{"compound": "Au2GeK2Se4", "space_group": "Fddd", "system": "on the lattice of K2Ag2GeSe4", "method": "DFT-PBE", "remark": "doubtful", "mean electronic dielectric constant ε_∞": 6.659, "orientationally averaged refractive index in the long-wavelength limit": 2.580}
{"compound": "Na2CsScF6", "space_group": "I4/m", "method": "DFT (LDA)", "remark": "doubtful: it includes the strain energy of another functional's geometry", "formation enthalpy [eV atom⁻¹]": -3.26}